First-principles data

Ir (Fm-3m), (210) surface, unreconstructed, vicinal to (110); LDA on rescaled PBEsol geometries (remark: not checked against measurements); electron work function 5.33 eV [lab value: Ir (fcc, Fm-3m): work function = 5 eV (single crystal, (210) face, field emission)]